Simulation summary

* Na3Ce2NpTe6 in C2/m: r2SCAN+rVV10 CBM effective mass 2.90 m0